Simulation summary

r²SCAN+rVV10 predicts that a near-interface Si dangling bond backed by three Si, HfSiO<sub>4</sub> on Si(001) (0.5 Å into the Si from interface 2, the lower (001) face of Si against HfSiO4, total charge 0, reaction: Si-Cl + H2O → Si-OH + HCl) (remark: one path at one site in one model; more than one step, with one saddle converged; not checked against measurements) has an energy of the transition state with respect to a lone neutral passivated site and a free H<sub>2</sub>O molecule of 0.55 eV.

HSE06 on r²SCAN geometries gives InAlP2 (P-4m2) with S on 6.25% of the P sites (1.4×10²¹ cm⁻³) (ordered alloy, periodic array of neutral dopants, at the undoped r2SCAN lattice, no spin-orbit coupling) (remark: not checked against measurements) a band velocity renormalization v/v<sub>undoped</sub> at the Fermi surface (corrected for Brillouin-zone folding) of 1.04, a Bloch character of the unfolded band at the Fermi energy of 90 %, a S-projected weight of the band at E<sub>F</sub> of 4.6 % and a contribution of the replaced host atom to the band at the Fermi surface before doping of 2.2 %.

a mean-field microkinetic model on rev-vdW-DF2 (worse than guessing on published processes) gives thermal ALD of CoSi<sub>2</sub> on Co/Si-terminated CoSi<sub>2</sub>(110) using Co<sub>2</sub>(CO)<sub>8</sub> and then SiH<sub>2</sub>Cl<sub>2</sub> (doses: 10 Pa for 2 s then 100 Pa for 10 s, with 5 s purges) (remark: this model missed its lab check; growth from the precursor alone may be false; the model has no sink for the precursor's carbon, so any that stays limits growth; some by-products' volatility is assumed; saturation is unsure, as dense layers rebuild the surface; unlimited, CVD-like growth from an endless supply of gas, off the film's composition, with solid C favoured) a net growth per cycle (GPC) of Co at 300 °C of 5.4 atoms/nm², a net growth per cycle (GPC) of Si at 300 °C of 0.23 atoms/nm², a net growth per cycle (GPC) of Co at 400 °C of 58 atoms/nm² and a net growth per cycle (GPC) of Si at 400 °C of 4.1 atoms/nm².

GGA-PBEsol gives the band of the skeletal bend at CH bonded to two C and Ru (mixed with the antisymmetric Ru-C stretch of CH bonded to two C and Ru; one mode per cell) at the reacting site after the step O-H* + Ru(EtCp)2 → O-Ru(EtCp)* + EtCpH on OH-terminated α-Al<sub>2</sub>O<sub>3</sub>(0001) with 15.3 bridging OH nm⁻² (1.4 nm² per periodic cell) (remark: such values missed their lab check in r2SCAN+rVV10; the product may have lower forms) a vibrational frequency in the harmonic approximation of 564 1/cm.

RPBE on r²SCAN geometries gives amorphous W<sub>36</sub>Si<sub>14</sub>N<sub>50</sub> with one added W atom (geometry-optimized from the largest cavities, site average) (remark: the same calculation in r2SCAN missed its lab check; a learned potential made the glass; other atoms move most in some hops; single hops understate the barrier to diffusion) an E<sub>m</sub> of the easiest single hop of 1.58 eV.

ωB97X-D3(BJ) gives an intermediate of the gas-phase protolysis Ru(CH3)Cp(CO)2 + CH3CH2OH → Ru(CH3CH2O)Cp(CO)2 + CH4 (singlet, in which the incoming O or N is bound to a CO's carbon, off the path) an entropy with respect to the infinitely separated reactants (298 K, 1 bar) of -158.9 J/(mol K), a r_Ru–H (extra reactant–reactant bond) of 1.89 angstrom, a bond order (Mayer) of the additional Ru···H bonding interaction between the reactants of 0.18, a r_C–O (extra reactant–reactant bond) of 1.38 angstrom, a bond order (Mayer) of the additional C···O bonding interaction between the reactants of 0.91 and a Hirshfeld partial charge summed over the first reactant's atoms of 0.02 e.

LAK ΔSCF on r²SCAN geometries gives an O atom (neighbours In at 2.08 Å (which has 5 O), In at 2.18 Å (5 O), In at 2.19 Å (5 O), In at 2.27 Å (5 O); 2.58 Å from the defect) at an O vacancy holding one H (charge +1; as H on metal; the missing O was bonded to 4 In; nearest metals In at 1.9 Å, In at 2.2 Å, In at 2.2 Å, In at 2.7 Å and In at 3.4 Å) in amorphous In<sub>2</sub>O<sub>3</sub> (a-In<sub>2</sub>O<sub>3</sub>) (remark: not checked against measurements; a learned potential made the glass; without the cell's charged background, about 0.2 eV higher per unit of positive charge) a ΔBE(O 1s) relative to the O mean in the defect-free film of 0.75 eV.

HSE gives a Si vacancy with added 2 H near the interface of Si2N2O on Si(001) (3.5 Å into the Si from interface 1) (remark: one site in one model; shallow levels aren't counted; includes a wider rearrangement of the stack; a broken-symmetry spin state) a most stable defect charge state with the Fermi energy at the top of the silicon valence band of 2 e and an equilibrium defect charge for the Fermi level at E<sub>C</sub> of Si of 0.00 e.

ωB97M-V/SMD//B3LYP-D4 gives Y–O bond cleavage in Y(OH)<sub>2</sub>(H<sub>2</sub>O)-OY(OH)<sub>2</sub>(H<sub>2</sub>O) (a cluster model of Y<sub>2</sub>O<sub>3</sub>) by HF<sub>2</sub>⁻ in aqueous solution (pathway with the entering group first bound to the metal, at 1 M etchant with 3 more explicit waters) (remark: this method missed its lab check; includes the metal's uptake of water; the metal may hold too few waters; forms with a further bridge, which can be much lower, were left out) a free energy of the pre-reaction complex with respect to the isolated reactants at 25 °C of -78.6 kJ mol⁻¹, a G(TS1) − G(separated reactants) for Y–F formation at 25 °C of -65.6 kJ mol⁻¹, a Gibbs free energy of the first intermediate (bond intact, new non-water ligand on the metal) relative to the separated reactants at 25 °C of -122.3 kJ mol⁻¹, a Gibbs free energy of TS2 (Y–F bond formation) relative to the separated reactants at 25 °C of -97.8 kJ mol⁻¹ and a free energy at 25 °C of the third activated complex (cleavage of the Y-O bond) with the separated reactants taken as zero of -101.4 kJ mol⁻¹.

r²SCAN+rVV10 gives a C atom (in C5H8N2; bonded to H, C and N; one of 2 alike) of reacted 1,3-dimethylimidazol-2-ylidene (turned into C5H8N2O (with O from the slab, with no bond to the surface)) on bare (111) face of Cu<sub>2</sub>O (areal coverage of 0.81 per square nanometer) (remark: another termination may be more stable; the surface is metastable, as it has a lower form; includes a rearrangement of the slab; other products may be lower) an interatomic distance between bonded C and H atoms of 1.08 angstrom, a d(C–C) of 1.35 angstrom, an interatomic distance between bonded C and N atoms of 1.38 angstrom and a height relative to the topmost heavy atom of the surface before adsorption of 3.1 angstrom.

binary-encounter-Bethe (BEB) theory on G0W0 levels//ωB97X-D3(BJ) predicts that gaseous TeEtCl (name: chloro(ethyl)tellurium) (remark: not checked against measurements) has a total ionization cross section at an incident electron energy of 10 eV of 0.595 Å², a total ionization cross section at an incident electron energy of 12 eV of 1.40 Å², a total ionization cross section at an incident electron energy of 15 eV of 3.48 Å², a total ionization cross section at an incident electron energy of 20 eV of 7.06 Å², a total ionization cross section at an incident electron energy of 30 eV of 11.7 Å² and a total ionization cross section at an incident electron energy of 50 eV of 14.8 Å².

r²SCAN+rVV10 predicts that a 6-atom Co cluster on the bare RuO<sub>2</sub>(110) surface (lowest-energy structure found, unreacted with the surface) (remark: this method missed its lab check; the slab's magnetism may be an artefact) has an E<sub>b</sub> = [n E<sub>adatom</sub>/slab − E<sub>cluster</sub>/slab − (n − 1) E<sub>slab</sub>]/n of 0.43 eV and a ΔE for detaching one adatom to infinite separation on the surface of 0.42 eV.

HSE06 on r²SCAN+rVV10 geometries gives polar orthorhombic (Pca21) Hf<sub>0.5</sub>Zr<sub>0.5</sub>O<sub>2</sub> with La on 3.12% of the cation sites and F on 1.56% of the anion sites (fully relaxed at zero stress, one Zr<sub>16</sub>Hf<sub>15</sub>LaO<sub>63</sub>F special quasirandom structure, uniform switching path that exchanges the polar and spacer layers) (remark: another path to the same state is lower) a calculated VBM–CBM gap (at the transition state) of 6.16 eV.

TASK on r²SCAN geometries predicts that ZnSe (F-43m) with Cl on 6.25% of the Se sites (1.4×10²¹ cm⁻³) (periodic array of neutral dopants, at the undoped r2SCAN lattice, no spin-orbit coupling) (remark: not checked against measurements) has a Fermi energy referenced to the CBM (RBA, dopant-free host, same electron density) of 1.207 eV and a rigid-band density of states at the Fermi level of the undoped host at the same electron concentration of 6.3e+21 per eV per cm³.

r²SCAN+rVV10 predicts that the reaction O-SiH3* + OH → O-SiH2(OH)* + H (ligand's substitution by a radical; following O-H* + SiH3(NiPr2) → O-SiH3* + HNiPr2; the grafted Si is bonded to one O of the surface) on α-cristobalite SiO2(101) with 4.9 single silanols per nm² (1.63 nm² cell) has a Δμ<sub>⊥</sub> per cell after the step vs. the surface before it (positive outward, any gas product removed) of -0.05 e Å.

rev-vdW-DF2 predicts that Mg in place of one Si atom 5.6 Å below the Si-terminated ZrSi2(021) surface (axes c < a < b) (remark: this method missed its lab check on pure metals) has an energy to replace one silicon atom with magnesium using the elemental solids as reservoirs of 1.48 eV.